C4H6FO6Tb (space group C2/m, #12) by r2SCAN+rVV10 → E_form -1.39 eV per atom
CuNi3Mg2 (space group R-3m, #166) by r²SCAN → E_form -0.14 eV per atom
Am4OBr6 (space group P63mc, #186) by r2SCAN+rVV10 → E_form -2.26 eV per atom
CuNaK4O2Se (space group P4/mmm, #123) by r2SCAN+rVV10 → E_form -1.23 eV per atom